Simulation summary

OOH(ads) on Cl-precovered Ru(0001) with an Cl areal density of 5.9 × 10^14 cm⁻², supercell area of 1.02 nm² | RPBE//rev-vdW-DF2 (remark: the same calculation in rev-vdW-DF2 missed its lab check on clean surfaces; an adsorbed state may be short-lived) | energy of formation from H$_{2}$O(g) and H$_{2}$(g): 3.85 eV
near-interface In_Si in an a-SiO$_{2}$/a-InGaZnO$_{4}$ stack, 0.2 Å into the amorphous SiO2 from interface 1, at a site bonded to 4 O, Fermi level at the VBM of amorphous InGaZnO4, against tetragonal In and Si | HISS (remark: one site in one model; a charge may be bound only by the small cell; a hybrid's energy for a metal is a doubtful reference; not checked against measurements) | ΔH$_{f}$ (q = +1): 6.17 eV
H adatom on Si-terminated PtSi(011) (axes b < a < c) at an F precoverage of 5.7 nm⁻², supercell area of 1.58 nm² | r²SCAN+rVV10//rev-vdW-DF2 (remark: the same calculation in rev-vdW-DF2 missed its lab check on clean surfaces; the surface itself rearranges; the layer rearranges into a lower form than its reference; an adsorbed state may be short-lived) | formation energy with H$_{2}$(g) as the reference state: 0.01 eV | weakening of adsorption relative to the clean surface (positive if weaker): 0.83 eV
CH$_{2}$C(O)CHCO* on Rh(100) | optB88-vdW//rev-vdW-DF2 (remark: the same calculation in rev-vdW-DF2 missed its lab check) | formation energy w.r.t. CH$_{4}$(g) + H$_{2}$O(g) + H$_{2}$(g): 3.44 eV
CH2CH2I adsorbed on Mo(110) precovered with 3.6 PF3 per nm², 1.12 nm² cell | r²SCAN+rVV10//rev-vdW-DF2 (remark: the same calculation in rev-vdW-DF2 missed its lab check on clean surfaces) | formation energy w.r.t. CH$_{4}$(g) + HI(g) + H$_{2}$(g): -0.25 eV
NH$_{2}$* on Si-terminated Mo$_{5}$Si$_{3}$(110) | RPBE//rev-vdW-DF2 (remark: the same calculation in rev-vdW-DF2 missed its lab check) | energy of formation from NH$_{3}$(g) and H$_{2}$(g): -0.76 eV
RuAl [Pm-3m], v$_\text{Ru}^{0}$ | optB86b-vdW on r²SCAN geometries (remark: not checked against measurements) | E$_{form}$ vs. elemental bulk Ru: 1.69 eV
cyclo[CH(CH3)CH2N(CH3)2SiHO] adsorbed on Ni(111) | r²SCAN+rVV10//rev-vdW-DF2 (remark: the same calculation in rev-vdW-DF2 missed its lab check) | E$_{form}$ relative to CH$_{4}$, NH$_{3}$, SiH$_{4}$, H$_{2}$O and H$_{2}$ gases: 1.85 eV
Ir(CH2CHCH2) adsorbed on Ir(111) precovered with 5.8 N per nm², 1.03 nm² cell | RPBE//rev-vdW-DF2 (remark: the same calculation in rev-vdW-DF2 missed its lab check on clean surfaces) | formation energy with Ir(s), CH$_{4}$(g) and H$_{2}$(g) as reference states: 4.07 eV | weakening of adsorption relative to the clean surface (positive if weaker): 0.54 eV